1. TiTaSi2 in R-3m, Zr substituting for Ta, 14.3% Zr: GGA-PBEsol density of states within about 0.4 eV of the Fermi level 0.533 states/eV per atom
2. fluorite-type LuH2 in Fm-3m, neutral C interstitial, 24-atom cell: r²SCAN density of states within about 0.4 eV of the Fermi level 0.119 states/eV per atom
3. Ti-Zn-Ga compound TiZnGa2 in P4/mmm, tetragonal, Ag_Zn center, 1 in 8: GGA-PBE density of states within about 0.4 eV of the Fermi level 0.339 states/eV per atom
4. CoNi3Si8 (cobalt nickel silicide) in Pmmm, orthorhombic, Cu_Ni center (site 1 of 2), 1 in 6: LDA density of states within about 0.4 eV of the Fermi level 0.257 states/eV per atom
5. ZrWN2 (zirconium tungsten nitride) in P-6m2, hexagonal, B_N center (next to 3 W and 2 Zr), 1 in 16: GGA-PBEsol density of states within about 0.4 eV of the Fermi level 0.369 states/eV per atom
6. PdNiGe2 in Pmn21, neutral Ni vacancy, 32-atom cell: GGA-PBE density of states within about 0.4 eV of the Fermi level 0.316 states/eV per atom
7. TiCoSi (titanium cobalt silicide) in P31m, trigonal, neutral V_Si center (next to 3 Co and 6 Ti), 27-atom cell: GGA-PBE density of states within about 0.4 eV of the Fermi level 0.722 states/eV per atom
8. HfSeTe in P3m1, trigonal, neutral V_Hf center, 27-atom cell: r²SCAN+rVV10 density of states within about 0.4 eV of the Fermi level 0.209 states/eV per atom